{"compound": "α-Al2O3", "system": "fluorine–hafnium complex (FO–HfAl), charge -1, spin 1/2, about C1 symmetry, nucleus: O with 4 Al at 1.86 to 1.98 Å, 3.28 Å from the atom with the most spin", "method": "hybrid DFT (HSE06)", "¹⁷O hyperfine coupling (A_xx + A_yy + A_zz)/3 [MHz]": -9.82, "anisotropic ¹⁷O hyperfine coupling constant b (A∥ = a + 2b) [MHz]": -1.53, "¹⁷O C_Q [MHz]": 2.45, "electric field gradient asymmetry parameter": 0.50, "spin-up minus spin-down electron count in the atom's Voronoi cell [electrons]": 0.015, "PAW-sphere s spin population of the atom [electrons]": 0.001}
{"compound": "monoclinic ZrO2", "space_group": "P21/c", "system": "W on Zr's site, charge +1, spin 1/2, about C1 symmetry, nucleus: O with 1 W at 1.95 Å and 2 Zr at 2.13 to 2.24 Å, 1.95 Å from the atom with the most spin", "method": "r2SCAN on HSE06 geometries", "remark": "in a test radical the isotropic part was over 25% off the all-electron value", "¹⁷O hyperfine coupling (A_xx + A_yy + A_zz)/3 [MHz]": -2.47, "anisotropic ¹⁷O hyperfine coupling constant b (A∥ = a + 2b) [MHz]": -4.89}
{"compound": "hexagonal La2O3", "space_group": "P-3m1", "system": "Al on La's site next to Zr on La's site, charge 0, spin 1/2, about Cs symmetry, nucleus: O with 1 Zr at 2.05 Å and 3 La at 2.40 to 2.46 Å, 2.05 Å from the atom with the most spin, mean of 2 alike", "method": "hybrid DFT (HSE06)", "remark": "this charge is never the stable one", "¹⁷O hyperfine coupling (A_xx + A_yy + A_zz)/3 [MHz]": -2.50, "anisotropic ¹⁷O hyperfine coupling constant b (A∥ = a + 2b) [MHz]": -4.37, "¹⁷O C_Q [MHz]": -0.57, "electric field gradient asymmetry parameter": 0.08, "spin-up minus spin-down electron count in the atom's Voronoi cell [electrons]": 0.061, "l = 1 component of the spin population in the atom's PAW sphere [electrons]": 0.013}
{"compound": "hafnon (HfSiO4)", "system": "titanium–yttrium complex (TiHf–YHf), charge 0, spin 1/2, about C1 symmetry, nucleus: O with 1 Si at 1.62 Å and 2 Hf at 2.20 to 2.26 Å, 4.53 Å from the atom with the most spin", "method": "r2SCAN on HSE06 geometries", "remark": "in a test radical the isotropic part was over 25% off the all-electron value", "¹⁷O hyperfine coupling (A_xx + A_yy + A_zz)/3 [MHz]": -3.60, "anisotropic ¹⁷O hyperfine coupling constant b (A∥ = a + 2b) [MHz]": -5.41}
{"compound": "tetragonal ZrSiO4", "space_group": "I41/amd", "system": "substitutional phosphorus on the silicon site (PSi), charge -2, spin 1/2, about C1 symmetry, nucleus: O with 1 Si at 1.66 Å and 2 Zr at 2.08 to 2.31 Å, 2.87 Å from the atom with the most spin", "method": "hybrid DFT (HSE06)", "remark": "this charge is never the stable one", "¹⁷O hyperfine coupling (A_xx + A_yy + A_zz)/3 [MHz]": -14.7, "anisotropic ¹⁷O hyperfine coupling constant b (A∥ = a + 2b) [MHz]": -1.87, "spin-up minus spin-down electron count in the atom's Voronoi cell [electrons]": 0.016, "PAW-sphere s spin population of the atom [electrons]": 0.002, "l = 1 component of the spin population in the atom's PAW sphere [electrons]": 0.007}
{"compound": "monoclinic indium gallium zinc oxide (InGaZnO4)", "space_group": "P2/m", "system": "tin–zinc complex (SnGa–ZnGa), Ga and Zn ordered in rows, charge +1, spin 1/2, about C1 symmetry, nucleus: O with 2 Ga at 1.90 to 2.15 Å and 2 Zn at 1.97 to 2.02 Å, 2.65 Å from the atom with the most spin", "method": "hybrid DFT (HSE06)", "¹⁷O hyperfine coupling (A_xx + A_yy + A_zz)/3 [MHz]": -10.3, "anisotropic ¹⁷O hyperfine coupling constant b (A∥ = a + 2b) [MHz]": -9.46, "¹⁷O C_Q [MHz]": -2.65, "electric field gradient asymmetry parameter": 0.75, "spin-up minus spin-down electron count in the atom's Voronoi cell [electrons]": 0.052, "PAW-sphere s spin population of the atom [electrons]": 0.002}
{"compound": "baddeleyite-type HfO2", "system": "niobium–vacancy complex (NbHf–VO), charge -2, spin 1/2, on the O site with 4 Hf at a mean 2.20 Å, about C1 symmetry, nucleus: O with 3 Hf at 2.03 to 2.15 Å, 3.5 Å from the atom with the most spin", "method": "r2SCAN on HSE06 geometries", "remark": "in a test radical the isotropic part was over 25% off the all-electron value", "¹⁷O hyperfine coupling (A_xx + A_yy + A_zz)/3 [MHz]": -9.88, "anisotropic ¹⁷O hyperfine coupling constant b (A∥ = a + 2b) [MHz]": -3.33}
{"compound": "rutile GeO2", "space_group": "P42/mnm", "system": "fluorine–vacancy complex (FO–VO), charge 0, spin 1/2, about C2v symmetry, nucleus: O with 3 Ge at 1.87 to 1.98 Å, 1.98 Å from the atom with the most spin, mean of 2 alike", "method": "PBEsol on HSE06 geometries", "¹⁷O hyperfine coupling (A_xx + A_yy + A_zz)/3 [MHz]": -18.8, "anisotropic ¹⁷O hyperfine coupling constant b (A∥ = a + 2b) [MHz]": -1.79, "¹⁷O C_Q [MHz]": 7.97, "spin-up minus spin-down electron count in the atom's Voronoi cell [electrons]": 0.012}